DFT results

[PET-OMat-S (machine-learned potential)] Hf2N5Ti2Zr (Cm): atomic volume = 11.0 Å3/atom
[LDA] L10 PdPt (P4/mmm) (remark: doubtful): electronic density of states near the Fermi level (within about 0.4 eV) = 1.509 states/eV per atom